B2GP-PLYP-D3(BJ)//ωB97X-D3(BJ) predicts that the gas-phase dissociative electron attachment e⁻ + ZrCp(NMe2) → Zr(NMe2) + Cp⁻ (remark: not checked against measurements; a ground state's spin is unsure) has a thermochemical threshold energy at 0 K of 2.73 eV.
LAK on r2SCAN geometries predicts that an O atom (bonded to 1 In, 1 Ga and 1 Zn; 3.98 Å from the defect) at an O vacancy (charge +2; the missing O was bonded to 3 Ga; nearest metals Ga at 2.5 Å, Ga at 2.6 Å, Ga at 2.8 Å, Zn at 3.5 Å and Ga at 3.6 Å) in amorphous In-Ga-Zn-O (In:Ga:Zn = 1:2:1) (remark: such values missed their lab check; a learned potential made the glass; includes a lasting rearrangement of the glass) has a quadrupole coupling C_Q of ¹⁷O of 4.80 MHz.
RPBE ΔSCF on r2SCAN+rVV10 geometries predicts that a surface Ru atom (bonded to 9 Ru, and to C of the adsorbate; 1.2 Å below the adsorbate-free surface's top heavy atom) beside intact adsorbed hexafluorobutadiene on Ru(0001)-p(2×2)-O (θ = 1/4, hcp sites) (0.99 nm⁻² coverage) (remark: its lab check passed, but had no case like this; at best metastable, as a reacted form is lower; a bond of the surface opens) has a core-level Ru 3d5/2 binding energy (from the Fermi level, calibrated to one measured line) of 279.62 eV and a core-level Ru 3d5/2 binding-energy shift (relative to the substrate's own line) of -0.38 eV.
CCSD(T)//ωB97X-D3(BJ) predicts that the gas-phase negative-ion formation process SeS + e⁻ → S⁻ + Se (remark: not checked against measurements) has a thermochemical threshold energy at 0 K of 1.65 eV.
LAK on r2SCAN geometries gives a Ga atom (bonded to 4 O at 1.79 to 1.91 Å) in gallium zinc oxide (amorphous, 2 Ga per 1 Zn) (sample 1, generated by quenching, no defect introduced) (remark: such values missed their lab check; a learned potential made the glass) a quadrupole coupling C_Q of ⁷¹Ga of 23.5 MHz.
transition-state theory on HSE06-D3(BJ)//r2SCAN+rVV10 predicts that the reaction C2H5O* + H2 → EtOH + H* at a full inhibitor layer of ethanol (bound by EtOH + OH* → C2H5O* + H2O; 4.1 per nm²) on non-crystalline TiO2 with 4.1 surface OH groups per square nanometer (1.46 nm² surface unit cell, gas-phase pressure of 10 Pa) (remark: r2SCAN+rVV10 missed its lab check on layers' densities and losses; one patch of a glass that a learned potential made; the loss may only thin the layer) has a log10 of the net rate per site in s⁻¹, ignoring competing reactions (150 °C) of -12.9, a log10 of the net rate per site in s⁻¹, ignoring competing reactions (250 °C) of -10.0, a log10 of the net rate per site in s⁻¹, ignoring competing reactions (350 °C) of -8.0 and a log10 of the net rate per site in s⁻¹, ignoring competing reactions (450 °C) of -6.6.
harmonic transition-state theory on rev-vdW-DF2 gives the formation of 2 CCC* from open-chain C6* on Al3Ti(110) with Al termination (chain-C6: a chain of bare carbon atoms) (remark: this method missed its lab check on barriers; the surface itself rearranges) a log10 of the forward rate constant in s⁻¹ (200 °C) of 10.1, a log10 of the forward rate constant in s⁻¹ (300 °C) of 10.6, a log10 of the forward rate constant in s⁻¹ (400 °C) of 10.9 and a log10 of the backward rate constant in s⁻¹ (300 °C, per site at unit coverages) of -5.2.
PBE0-D3(BJ)//ωB97X-D3(BJ) gives the gas-phase dissociative ionization e⁻ + TiCl3(NMe2) → TiCl3 + NMe2⁺ + 2 e⁻ (remark: not checked against measurements; a ground state's spin is unsure; the ion is taken intact, though it has a lower isomer) a thermochemical threshold energy at 0 K of 11.68 eV.
LDA + Kubo-Greenwood on PBEsol geometries gives randomly located oxygen interstitial defects (O_i) in iridium [Fm-3m] (c = 12.0/100 per lattice site, no phonons, direction-averaged) (remark: not checked against measurements) a residual resistivity of 59.1 μΩ cm and a residual resistivity per defect concentration of 4.9 μΩ cm per % of sites.
HSE06 on r2SCAN geometries gives an O atom (bonded to 3 In; 2.95 Å from the defect) at an O vacancy (charge 0; the missing O was bonded to 3 In; nearest metals In at 1.4 Å, In at 2.1 Å, In at 2.2 Å, In at 3.2 Å and In at 3.6 Å) in amorphous In-Ga-Zn-O (In:Ga:Zn = 10:1:1) (remark: such values missed their lab check; a learned potential made the glass) a quadrupole coupling C_Q of ¹⁷O of 5.96 MHz.
HSE06 gives the H_i-V_Sr associate in tetragonal strontium titanium trioxide (charge 0, spin 1/2, about C1 symmetry, nucleus: Ti with 6 O at 1.84 to 2.10 Å, 2.06 Å from the atom with the most spin) (remark: this charge is never the stable one; some of the distortion may be the host's own) an isotropic ⁴⁷Ti hyperfine coupling a of 3.50 MHz, an axial ⁴⁷Ti hyperfine coupling b (A∥ = a + 2b) of -0.21 MHz, a quadrupole coupling eQVzz/h of ⁴⁷Ti of -13.1 MHz, a field-gradient asymmetry η of 0.59, a net spin on the atom (in its Voronoi cell) of -0.028 electrons and a net s spin on the atom (in its PAW sphere) of -0.001 electrons.
HSE06-D3(BJ)//r2SCAN+rVV10 predicts that the reaction SiH4(g) → SiH3* + H* (dissociative adsorption) at the two atoms of one dimer (bare Si and bare Si) on clean Si(001)-(2×1) with one As atom in the nearest equivalent top-layer site not bonded to the reaction site (2.36 nm² surface cell) (remark: r2SCAN+rVV10 missed its lab check on barriers) has an activation barrier (from the adsorbed state) of 0.35 eV, a transition-state energy (relative to the separated reactants) of -0.22 eV, a reverse barrier of 2.18 eV and an overall barrier (largest rise from any state to a later one) of 0.35 eV.
B2GP-PLYP-D3(BJ)//ωB97X-D3(BJ) predicts that the gas-phase dipolar dissociation e⁻ + Ir(SiH3)(CO)4 → Ir(SiH3)(CO)3⁻ + CO⁺ + e⁻ (remark: not checked against measurements) has a thermochemical threshold energy at 0 K of 13.28 eV.
PBEsol ΔSCF on r2SCAN+rVV10 geometries predicts that a surface Ru atom (bonded to H, 6 Al and 4 Ru; level with the adsorbate-free surface's top heavy atom) beside intact adsorbed AlEt3 on bare RuAl(110) (coverage 1.00 per nm²) (remark: its lab check passed, but had no case like this; its calibration, in a metal, may not carry over) has a core-level Ru 3d5/2 binding energy (from the Fermi level, calibrated to one measured line) of 278.66 eV.
optB88-vdW//rev-vdW-DF2 predicts that the elementary step Si2H6* → SiH3SiH2* + H* on (CH3)3CN-covered Mo(110) with 2.9 preadsorbed (CH3)3CN per nm² (surface cell area 1.75 nm²) (remark: the same calculation in rev-vdW-DF2 missed its lab check on clean surfaces' barriers; the saddle is mainly another motion than the bond's breaking) has an energy of the transition state relative to the gas-phase reactant of -0.18 eV.
PBEsol + Boltzmann transport with a constant mean free path predicts that dinickel boride [I4/mcm] (r2SCAN lattice parameters and atomic positions) (remark: not checked against measurements) has a transverse orbital magnetoresistance Δρ/ρ (averaged over three axes, with field times mean free path at 100 T nm) of 0.63 %, a transverse orbital magnetoresistance Δρ/ρ (averaged over three axes, with field times mean free path at 1000 T nm) of 20 %, a longitudinal orbital magnetoresistance Δρ/ρ (averaged over three axes, with field times mean free path at 100 T nm) of 0.22 % and a longitudinal orbital magnetoresistance Δρ/ρ (averaged over three axes, with field times mean free path at 1000 T nm) of 8.2 %.
HSE06 predicts that single missing O atom in a stack of amorphous SiO2 between two TiN(001) electrodes with 1.7 further O atoms per nm² (amorphous SiO2 region, 10.1 Å away from the last atomic plane of the electrode at interface 1, bonded to 2×Si, 8.6×10¹³ cm⁻²) (remark: one site in one model; not checked against measurements) has a formation energy at the electrode's Fermi level (against O2 molecules) of 6.00 eV, a scavenging energy to move this site's O into the electrode (negative if favourable) (on an inner site of the electrode's N, which is pushed towards the interface or into it) of 4.43 eV, a scavenging energy to move this site's O into the electrode (negative if favourable) (in a vacancy of N that the electrode already has) of 1.86 eV and an energy to move this site's O to the nearer interface (negative if favourable) of 2.12 eV.
r²SCAN predicts that a Zn atom (bonded to 4 O; 3.51 Å from the defect) at an O vacancy holding one H (charge -1; as H on metal; the missing O was bonded to 1 In, 1 Ga and 2 Zn; nearest metals In at 1.8 Å, Zn at 2.0 Å, Zn at 2.3 Å, Ga at 2.7 Å and Ga at 3.5 Å) in amorphous In-Ga-Zn-O (In:Ga:Zn = 2:1:1) (remark: not checked against measurements; a learned potential made the glass; it may ionize in a larger cell; metals trap two of the electrons, and in HSE06 such forms are almost never as stable as charge +1; without the cell's charged background, about 0.2 eV higher per unit of positive charge; with the core hole its sign may differ) has an initial-state Zn 1s binding-energy shift (relative to its element's mean in the defect-free film) of -0.01 eV and an initial-state Zn 1s binding-energy shift (relative to the same atom without the defect) of -0.02 eV.
r2SCAN+rVV10 on rescaled rev-vdW-DF2 geometries gives a single indium atom substituted into the rhodium lattice 4.3 Å beneath the (111) face (remark: the same calculation in rev-vdW-DF2 missed its lab check on pure metals; the slab may have a lower magnetic state) a substitution energy (In taken from gaseous InH3 minus 3/2 H2, Rh returned to solid Rh) of -2.28 eV.
r2SCAN+rVV10 gives a 3-layer stack of WSe2 in AbA CaC AcA stacking (sites lettered from the bottom, anions in capitals) a spacing between the facing atomic planes of layers 1 and 2 (from the bottom) of 3.280 Å and a spacing between the facing atomic planes of layers 2 and 3 (from the bottom) of 3.265 Å.
LAK on r2SCAN geometries predicts that an In atom (bonded to 5 O; 3.50 Å from the defect) at interstitial H (charge -1; as H on metal; nearest metals In at 1.9 Å, In at 2.0 Å, In at 2.2 Å, In at 3.2 Å and Zn at 3.3 Å) in indium zinc oxide (amorphous, 5 In per 1 Zn) (remark: such values missed their lab check, which had only other elements; a learned potential made the glass; usually not the lowest form at this charge) has a quadrupole coupling C_Q of ¹¹⁵In of -317 MHz.
r2SCAN-D4//PBE0-D3(BJ) gives gaseous PdBr2 (remark: a ground state's spin is unsure) an energy of the triplet relative to the singlet of -12.4 kJ/mol.
r²SCAN predicts that the MnP-type NiSi(010) / 7 atomic planes of N-terminated rock-salt TiN(111) / bcc Mo(110) junction (stacking listed from the bottom, 5:19:20 coincidence supercell, up to 3% strain, close-packed rows aligned) (remark: an idealized interface; a lower structure may exist) has an interlayer spacing (between the TiN and the upper Mo) of 1.28 Å, a shortest N-Mo distance (between the TiN and the upper Mo) of 2.07 Å and a shortest Ti-Mo distance (between the TiN and the upper Mo) of 2.94 Å.
HSE06 gives Li2PdGa [F-43m] (r2SCAN lattice parameters and atomic positions) a mean Fermi velocity of 11.0 ×10⁵ m/s.